Formula & Symmetry & Case & Method & Remark & Result \\
\hline
Al1 H6 Nd1(11$\bar{2}$0) & R$\bar{3}$m & 6.3 Å thick & DFT-HSE06 & doubtful: this k-mesh is coarse for a metal & ionization energy 6.17 eV \\
Co2 Ni3 Pt2 & R$\bar{3}$m & - & r2SCAN+rVV10 & doubtful: it includes the strain energy of another functional's geometry & formation energy per atom 0.02 eV per atom \\
β-NaS & - & - & DFT (LDA) & - & VRH shear modulus G 17.06 GPa; Young's modulus E in the Hill approximation 43.50 GPa; elastic modulus C$_{11}$ 60.02 GPa; elastic modulus C$_{12}$ 30.15 GPa; elastic modulus C$_{13}$ 14.14 GPa; elastic modulus C$_{33}$ 55.85 GPa \\
As2 Ir1 La1(11$\bar{2}$0) & R$\bar{3}$m & 4.1 Å thick & DFT-HSE06 & - & theoretical band gap 0.00 eV \\
lithium niobate-type MgTiO$_3$ & - & Ta-for-Ti substitution (Ta$_{\mathrm{Ti}}$), 1-in-8 replacement & DFT-r2SCAN & - & cell parameter a 5.087 angstrom; lattice constant c 13.77 angstrom; mean dopant–neighbour distance over the 3 closest atoms 1.916 angstrom; ΔV/V (per-atom volumes) 1.084 % \\
Ba3 O9 Sc2 W1 & P$\bar{3}$m1 & neutral vacant O site (Va$_{\mathrm{O}}$) (next to 2 Sc), 30-atom supercell & DFT-HSE06 & doubtful: the moment doesn't fit the electron count, so bands are partly filled on this k-mesh & theoretical widest DOS gap near the Fermi level E$_F$ 2.354 eV; theoretical energy gap between occupied and unoccupied states 0.000 eV; total spin moment m$_s$ of the cell 1.5 Bohr magnetons; largest on-site spin moment 0.363 Bohr magnetons \\
MnFe3Al4 & P4/mmm & Ni substituting for Fe (site 2 of 2), 1 in 12 & DFT-r2SCAN & doubtful: the cells may be in different spin or electronic states, so their differences needn't come from the stated change & cell parameter a 2.904 angstrom; lattice constant c 11.98 angstrom; mean dopant–neighbour distance over the 8 closest atoms 2.507 angstrom; ΔV/V (per-atom volumes) 2.902 % \\
FeRh2Ge & - & (100) film, about 8 Å thick (on the ordered crystal's own axes), with Ru for the outermost Fe & HSE12 & - & theoretical band gap 0.00 eV \\
N1 Ti1 V3 & P4/mmm & - & DFT-HSE06 & doubtful: the cell and its end members may not have kept one structure & mixing enthalpy with respect to Pm$\bar{3}$m Ti$_4$N and Pm$\bar{3}$m V$_4$N -32.72 meV per atom \\
In2 O9 Y4 & Cm & - & DFT-r2SCAN & - & ρ$_{calc}$ 6.057 g/cm^3; average nearest-neighbor distance ⟨d$_{NN}$⟩ 2.215 angstrom; cell parameter a 13.98 angstrom; unit-cell parameter b 3.413 angstrom; lattice constant c 8.512 angstrom; angle between the a and c axes of the conventional cell 100.2 deg \\
Ni2 Pd1 Zr2 & - & thin film exposing the (100) face, ~10 Å thick, indexed on the ordered crystal's axes, outermost Ni replaced by Au & DFT-HSE06 & - & average DOS within approximately ±0.2 eV of the Fermi level 0.538 states/eV per atom \\
Ag1 In3 P2 Se2 & P$\bar{4}$m2 & Cd-for-In substitution (Cd$_{\mathrm{In}}$) (next to 4 P), 1-in-12 replacement & DFT-PBEsol & - & substitution energy 0.60 eV \\
C & R$\bar{3}$m & substitutional P atom (P$_{\mathrm{C}}$) (site 1 of 2), 1-in-64 replacement & DFT-r2SCAN & - & total spin moment m$_s$ of the cell 1 Bohr magnetons; largest on-site spin moment 0.068 Bohr magnetons \\
rock-salt YSe & Fm-3m & (001) surface, 14.2 Å film & DFT-PBEsol & - & work function Φ 2.77 eV \\
C1 S4 Se3 Y8 & R$\bar{3}$m & neutral vacant Y site (Va$_{\mathrm{Y}}$) (next to 3 S and 3 Se), 32-atom supercell & MS0 & - & average DOS within approximately ±0.4 eV of the Fermi level 0.327 states/eV per atom \\
Al1 O6 Ta2(001) & P4$_2$/mnm & 17.9 Å thick & DFT-r2SCAN & - & theoretical band gap 1.15 eV \\
Cu1 Mg5 Rh6(001) & Immm & 19.4 Å thick & r2SCAN+SOC & - & theoretical band gap 0.00 eV \\
Br1 Cs2 I4 Tl3 & C2/m & - & DFT-HSE06 & - & atomic volume 49.7 A^3/atom \\
Mg1 Pd1 Y1 & - & thin film exposing the (001) face, ~13 Å thick, indexed on the ordered crystal's axes, outermost Y replaced by Yb & DFT-PBEsol & - & average nearest-neighbor distance ⟨d$_{NN}$⟩ 2.746 angstrom; geometric thickness (center to center of the outermost atoms) 11.36 angstrom; distance from a substituent to the closest unsubstituted atom of the slab 2.832 angstrom \\
Ag2GeTe3 & Cmc21 & (110) surface, 13.2 Å film & DFT-r2SCAN & - & ionization energy 5.19 eV \\
ordered La$_3$Sn$_{0.5}$Ge$_{0.5}$ & P4/mmm & neutral vacant La site (Va$_{\mathrm{La}}$) (next to 8 La and 4 Sn), 32-atom simulation cell, with respect to the elemental phases & r2SCAN+SOC & - & formation enthalpy 1.17 eV \\
Ca1 Si3 & I4/mmm & Mg-for-Ca substitution (Mg$_{\mathrm{Ca}}$) (17-fold site), 1-in-16 replacement & DFT-r2SCAN & - & cell parameter a 7.206 angstrom; lattice constant c 11.35 angstrom; mean dopant–neighbour distance over the 17 closest atoms 3.327 angstrom; ΔV/V (per-atom volumes) -0.577 % \\
Cr1 Mn1 O6 Y2(010) & P2$_1$/c & 11.3 Å thick & DFT-HSE06 & not the ground state & average nearest-neighbor distance ⟨d$_{NN}$⟩ 1.974 angstrom; height difference between the highest and lowest nuclei in the film 10.15 angstrom; shortest interatomic distance 1.852 angstrom \\
Ag6 Au1 Zn2 & C2/m & - & vdW-DF2 & doubtful & average DOS within approximately ±0.2 eV of the Fermi level 0.238 states/eV per atom \\
Ca1 In1 N1 & - & thin film exposing the (100) face, ~11 Å thick, indexed on the ordered crystal's axes, outermost In replaced by Ag & DFT-HSE06 & - & work function Φ 3.50 eV \\
Sr4Ga3Ge & Pmm2 & La substituting for Sr (next to 5 Ga and 2 Ge), 1 in 16 & DFT-r2SCAN & - & substitution energy -0.32 eV \\
ordered CsAu$_2$As$_{0.5}$P$_{0.5}$ & Amm2 & - & DFT-HSE06 & - & theoretical band gap 1.65 eV \\
MgLaCu2Ga2 & C2/m & - & optPBE-vdW & - & average DOS within approximately ±0.4 eV of the Fermi level 0.581 states/eV per atom \\
N5 Ta1 Ti2 W2 & P3m1 & S-for-N substitution (S$_{\mathrm{N}}$) (next to 3 Ta and 3 Ti), 1-in-20 replacement & DFT-r2SCAN & - & cell parameter a 2.912 angstrom; lattice constant c 14.10 angstrom; mean dopant–neighbour distance over the 6 closest atoms 2.312 angstrom; ΔV/V (per-atom volumes) 2.343 % \\
Co1 Ir1 Sc2 & Fm$\bar{3}$m & - & DFT (LDA) & doubtful: it includes the strain energy of another functional's geometry & formation energy per atom -0.73 eV per atom \\
ZrTiGe2Te2 & P4mm & neutral Ti vacancy, 24-atom cell, from the pure elements & DFT-HSE06 & doubtful: it includes the strain energy of another functional's geometry & formation enthalpy 2.85 eV \\
Mo1 O2 & - & thin film exposing the (111) face, about 8 Å thick, with sulfur in place of the outermost oxygen & DFT-HSE06 & doubtful: the run may have ended in a false, metastable or unconverged electronic or spin state & theoretical band gap 1.19 eV \\